DFT results

Hf3Ni3Sb4 (I-43d)
functional: r²SCAN
E_f: -0.6 eV atom⁻¹

Al2VO5 (Cmcm)
functional: HSE06
E_f: -2.9 eV atom⁻¹

Hg4TeSe2S (I-42m), (114) surface
functional: r2SCAN+rVV10
surface formation energy: 0.3 J m⁻²

SnS2 (stannic sulfide) (P21/c)
functional: a photodiode's simulation (drift-diffusion, with HSE06's gap and AMSET on r2SCAN's bands)
bandwidth (BW) as a photodiode: 2.14 GHz
bandwidth-efficiency product (BEP): 2.14 GHz
photodiode saturation current density: 108.4 A/cm²
QE at 355 nm: 100 %

AgUF6 (P42/m)
functional: r2SCAN+U
theoretical minimum direct energy gap: 1.57 eV

Mn7Si3O14 (P21)
functional: r²SCAN
site magnetic moment (max.): 4.21 μ_B
magnetic polarization J: 0.00 T
ferromagnetic stabilization energy relative to the lowest competing magnetic order: -19 meV per magnetic atom

LaHg3 (P63/mmc)
functional: r2SCAN, intrinsic part, bands filled at 300 K
r2SCAN spin Hall conductivity with spin polarization parallel to the spin current: 2 ħ/e S/cm
intrinsic spin Hall conductivity calculated with r²SCAN: 697 ħ/e S/cm

SrGa2O(BO3)2 (R-3c)
functional: HSE06
theoretical minimum direct energy gap: 5.75 eV

ScInO3 (R-3)
functional: a model fitted to full electron-phonon transport (PBEsol, on bands fitted to HSE06's)
highest direction-averaged hole power factor (PF), modeled by a fit to full matrix elements: 16 μW/(cm K²)
optimal orientation-averaged n-type S²σ from a model fitted to full e-ph matrix elements: 5.1 μW/(cm K²)

Cs2SnTe4 (Pnma)
functional: r2SCAN+rVV10
E_f: -0.8 eV atom⁻¹

Li3MoN3 (Cmc21)
functional: HSE06
E_f: -0.6 eV atom⁻¹

Tl2Cu2ZrTe4 (C2/m), (001) surface
functional: r²SCAN
surface formation energy: 0.1 J m⁻²

YTiNbO6 (P21/c)
functional: r²SCAN
density: 5.12 g cm⁻³
energy relative to the most stable decomposition products: 7 meV atom⁻¹
cohesive energy of the solid: 7.00 eV atom⁻¹

SbSe2 (C2/m)
functional: r²SCAN
G: 10 GPa
elastic modulus: 27 GPa

Ho7S8 (Fm-3m)
functional: r²SCAN
density: 7.18 g cm⁻³
energy relative to the most stable decomposition products: -5 meV atom⁻¹
DOS at EF: 0.30 per eV per atom

CsLuCdTe3 (Cmcm)
functional: r2SCAN+rVV10
net magnetization: 0.0 μ_B/atom